DFT results

Within HSE03, V2NiSi2(001) in C2/m (22.8 Å film) (remark: doubtful: it includes the strain energy of another functional's geometry) is found to have a γ_surf of 2.68 J/m^2.